| Formula | System | Functional | Remark | Al 2p3/2 chemical shift referenced to the substrate's own Al 2p3/2 line [eV] | Initial-state contribution to the Al 2p3/2 core-level shift relative to the substrate peak [eV] | Final-state component of the Al 2p3/2 CLS (referenced to the substrate line) [eV] |
|---|---|---|---|---|---|---|
| amorphous Al2O3 bearing 7.2 fluorine atoms per square nanometer | surface Al atom (bonded to F and 4 O, and to N of the adsorbate; 1.7 Å below the adsorbate-free surface's top heavy atom) beside intact adsorbed pyridine, surface coverage 0.90 nm⁻² | r2SCAN ΔSCF on r2SCAN+rVV10 geometries | its lab check passed, but had no case like this; one small patch, and a learned potential made the glass; the surface is metastable, as it has a lower form | 0.34 | 0.34 | 0.00 |